crystal	space group	system	theory	result
scandium vanadium oxide (Sc23VO32)	P4/mmm	-	DFT-r2SCAN	cell volume per atom 11.4 Å^3/atom
Zr3Zn3N	Fd-3m	(100) surface	DFT-r2SCAN	surface energy γ 1.96 J m⁻²